loss of H⁺ from the C4H14N3⁺ cation to give neutral C4H13N3 in water, ligand, in any protonation state: diethylenetriamine by r2SCAN-D4/SMD//B3LYP-D4 with no outer waters and a literature proton hydration energy (remark: the same calculation in ωB97M-V/SMD missed its lab check; the method's mean absolute error on like measurements is 3.4 log units) -> −log₁₀ K_a (T = 25 °C) 11.7
aqueous equilibrium C6H6O7²⁻ ⇌ C6H5O7³⁻ + H⁺, ligand, in any protonation state: citrate by ωB97M-V/SMD//B3LYP-D4 with 12 explicit outer waters (remark: the method's mean absolute error on like measurements is 1.1 log units) -> −log₁₀ K_a (T = 25 °C) 6.2, Δ_rG° at 25 °C 35.1 kJ mol⁻¹
dissociation of [Ga(C4H4O6)(H2O)4]⁺ into [Ga(C4H3O6)(H2O)3], H2O and H⁺ in water, ligand, in any protonation state: L-tartrate by ωB97M-V/C-PCM//B3LYP-D4 with no outer waters and a literature proton hydration energy (remark: the same calculation in ωB97M-V/SMD missed its lab check) -> −log₁₀ K_a (T = 25 °C) -2.6
[Ga(C2H4NO2)(H2O)4]²⁺(aq) ⇌ [Ga(C2H4NO2)(OH)(H2O)3]⁺(aq) + H⁺(aq), ligand, in any protonation state: glycinate by r2SCAN-D4/SMD//B3LYP-D4 with 12 explicit outer waters (remark: the same calculation in ωB97M-V/SMD missed its lab check; the method's mean absolute error on like measurements is 2.6 log units) -> −log₁₀ K_a (T = 25 °C) 0.0
ionization of the monoanion [Ni(C2H5O7P2)(H2O)4]⁻ to the dianion [Ni(C2H4O7P2)(H2O)4]²⁻ and H⁺ in aqueous media, ligand, in any protonation state: 1-hydroxyethane-1,1-diphosphonate by r2SCAN-D4/SMD//B3LYP-D4 with 12 explicit outer waters (remark: the same calculation in ωB97M-V/SMD missed its lab check; the method's mean absolute error on like measurements is 2.6 log units) -> −log₁₀ K_a (T = 25 °C) 8.2
the aqueous equilibrium [VO2F2]⁻ + H2O ⇌ [VO2F2(OH)]²⁻ + H⁺ by ωB97M-V/SMD//B3LYP-D4 with 12 explicit outer waters plus a DLPNO-CCSD(T) correction found without them (remark: the same calculation in ωB97M-V/SMD missed its lab check; the method's mean absolute error on like measurements is 1.9 log units; a large T1 diagnostic) -> −log₁₀ K_a (T = 25 °C) 8.0
ionization of [PO(OH)3] in water to its conjugate base [PO2(OH)2]⁻ and H⁺ by LC-ωPBE-D3(BJ)/SMD//B3LYP-D4 with no outer waters and a literature proton hydration energy (remark: the same calculation in ωB97M-V/SMD missed its lab check; the method's mean absolute error on like measurements is 4.1 log units) -> −log₁₀ K_a (T = 25 °C) 1.8
[WO(OH)(H2O)4]²⁺(aq) ⇌ [WO(OH)2(H2O)3]⁺(aq) + H⁺(aq) by PBE0-D3(BJ)/SMD//B3LYP-D4 with no outer waters and a literature proton hydration energy (remark: the same calculation in ωB97M-V/SMD missed its lab check; the method's mean absolute error on like measurements is 4.1 log units) -> −log₁₀ K_a (T = 25 °C) -6.2
solution-phase equilibrium [Ga(C3H2O4)(H2O)4]⁺ ⇄ [Ga(C3H2O4)(OH)(H2O)3] + H⁺ (solvent: water), ligand, in any protonation state: malonate by ωB97M-V/SMD//B3LYP-D4 with 12 explicit outer waters plus a DLPNO-CCSD(T) correction found without them (remark: the same calculation in ωB97M-V/SMD missed its lab check; the method's mean absolute error on like measurements is 1.9 log units) -> −log₁₀ K_a (T = 25 °C) 5.2
ionization of [Ta(HPO4)(OH)3(H2O)2] in water to its conjugate base [Ta(HPO4)(OH)4(H2O)]⁻ and H⁺, ligand, in any protonation state: phosphate by ωB97M-V/SMD//B3LYP-D4 with 12 explicit outer waters plus a DLPNO-CCSD(T) correction found without them (remark: the same calculation in ωB97M-V/SMD missed its lab check; the method's mean absolute error on like measurements is 1.9 log units) -> −log₁₀ K_a (T = 25 °C) 7.1
[CeCl(H2O)7]²⁺(aq) ⇌ [CeCl(OH)(H2O)6]⁺(aq) + H⁺(aq) by LC-ωPBE-D3(BJ)/SMD//B3LYP-D4 with no outer waters and a literature proton hydration energy (remark: the same calculation in ωB97M-V/SMD missed its lab check; the method's mean absolute error on like measurements is 4.1 log units) -> −log₁₀ K_a (T = 25 °C) 9.9
the aqueous equilibrium [Ni(NO3)(H2O)5]⁺ ⇌ [Ni(NO3)(OH)(H2O)4] + H⁺, ligand, in any protonation state: nitrate by PBE0-D3(BJ)/SMD//B3LYP-D4 with no outer waters and a literature proton hydration energy (remark: the same calculation in ωB97M-V/SMD missed its lab check; the method's mean absolute error on like measurements is 4.1 log units) -> −log₁₀ K_a (T = 25 °C) 13.7
[Co(NH3)3(H2O)3]3+ = [Co(NH3)3(OH)(H2O)2]2+ + H+ (aqueous) by ωB97M-V/SMD//B3LYP-D4 with no outer waters and a literature proton hydration energy (remark: this method missed its lab check; the method's mean absolute error on like measurements is 4.1 log units; a species may have a lower form) -> −log₁₀ K_a (T = 25 °C) -1.4, Δ_rG° at 25 °C -8.1 kJ mol⁻¹
loss of H⁺ from H3PO2 to give H2PO2⁻ in water, ligand, in any protonation state: hypophosphite by PBE0-D3(BJ)/SMD//B3LYP-D4 with no outer waters and a literature proton hydration energy (remark: the same calculation in ωB97M-V/SMD missed its lab check; the method's mean absolute error on like measurements is 3.8 log units) -> −log₁₀ K_a (T = 25 °C) 4.0
[MnCl(H2O)5]²⁺(aq) ⇌ [MnCl(OH)(H2O)4]⁺(aq) + H⁺(aq) by ωB97M-V/SMD//B3LYP-D4 with no outer waters and a literature proton hydration energy (remark: this method missed its lab check; the method's mean absolute error on like measurements is 4.1 log units) -> −log₁₀ K_a (T = 25 °C) -7.6, Δ_rG° at 25 °C -43.4 kJ mol⁻¹
the aqueous equilibrium [Ir(OH)3(H2O)3]⁺ ⇌ [Ir(OH)4(H2O)2] + H⁺ by r2SCAN-D4/SMD//B3LYP-D4 with no outer waters and a literature proton hydration energy (remark: the same calculation in ωB97M-V/SMD missed its lab check; the method's mean absolute error on like measurements is 4.0 log units) -> −log₁₀ K_a (T = 25 °C) 0.3
solution-phase equilibrium [PbF(H2O)3]⁺ ⇄ [PbF(OH)(H2O)2] + H⁺ (solvent: water) by ωB97M-V/SMD//B3LYP-D4 with 12 explicit outer waters plus a DLPNO-CCSD(T) correction found without them (remark: the same calculation in ωB97M-V/SMD missed its lab check; the method's mean absolute error on like measurements is 1.9 log units) -> −log₁₀ K_a (T = 25 °C) 5.7
the aqueous equilibrium [Au(NH3)(H2O)]⁺ ⇌ [Au(NH3)(OH)] + H⁺ by ωB97M-V/SMD//B3LYP-D4 with no outer waters and a literature proton hydration energy (remark: this method missed its lab check; the method's mean absolute error on like measurements is 4.1 log units) -> −log₁₀ K_a (T = 25 °C) 3.5, Δ_rG° at 25 °C 19.8 kJ mol⁻¹
ionization of [Hf(HPO4)(OH)2(H2O)3] in water to its conjugate base [Hf(HPO4)(OH)3(H2O)2]⁻ and H⁺, ligand, in any protonation state: phosphate by LC-ωPBE-D3(BJ)/SMD//B3LYP-D4 with no outer waters and a literature proton hydration energy (remark: the same calculation in ωB97M-V/SMD missed its lab check; the method's mean absolute error on like measurements is 4.1 log units) -> −log₁₀ K_a (T = 25 °C) 3.8
ionization of [NbOF(OH)2(H2O)2] in water to its conjugate base [NbOF(OH)3(H2O)]⁻ and H⁺ by r2SCAN-D4/SMD//B3LYP-D4 with 12 explicit outer waters (remark: the same calculation in ωB97M-V/SMD missed its lab check; the method's mean absolute error on like measurements is 2.6 log units) -> −log₁₀ K_a (T = 25 °C) 7.0
ionization of [Zn(C2H6O7P2)(H2O)4] in water to its conjugate base [Zn(C2H5O7P2)(H2O)4]⁻ and H⁺, ligand, in any protonation state: 1-hydroxyethane-1,1-diphosphonate by ωB97M-V/C-PCM//B3LYP-D4 with no outer waters and a literature proton hydration energy (remark: the same calculation in ωB97M-V/SMD missed its lab check) -> −log₁₀ K_a (T = 25 °C) 3.7
[Ga(NH3)2(H2O)4]3+ = [Ga(NH3)2(OH)(H2O)3]2+ + H+ (aqueous) by PBE0-D3(BJ)/SMD//B3LYP-D4 with 12 explicit outer waters (remark: the same calculation in ωB97M-V/SMD missed its lab check; the method's mean absolute error on like measurements is 2.2 log units) -> −log₁₀ K_a (T = 25 °C) 1.5
solution-phase equilibrium [CoCl2(H2O)4]⁺ ⇄ [CoCl2(OH)(H2O)3] + H⁺ (solvent: water) by ωB97M-V/C-PCM//B3LYP-D4 with no outer waters and a literature proton hydration energy (remark: the same calculation in ωB97M-V/SMD missed its lab check; a closed shell was kept, though an open one is lower) -> −log₁₀ K_a (T = 25 °C) -2.8
the aqueous equilibrium [Ni(C3H4N2)(H2O)5]²⁺ ⇌ [Ni(C3H4N2)(OH)(H2O)4]⁺ + H⁺, ligand, in any protonation state: imidazole by r2SCAN-D4/SMD//B3LYP-D4 with 12 explicit outer waters (remark: the same calculation in ωB97M-V/SMD missed its lab check; the method's mean absolute error on like measurements is 2.6 log units) -> −log₁₀ K_a (T = 25 °C) 4.5